Calculated properties

Q: What does DFT-r2SCAN give for TaNb2Ru3GeSi2 (Amm2)?
A: The density of states within about 0.4 eV of the Fermi level is 0.617 states/eV per atom.

Task: estimate the DFT-r2SCAN result for Au substituting for Pd (site 4 of 4) in LaPd8In2 (P-1) (1 in 24).
Answer: density of states within about 0.4 eV of the Fermi level 0.394 states/eV per atom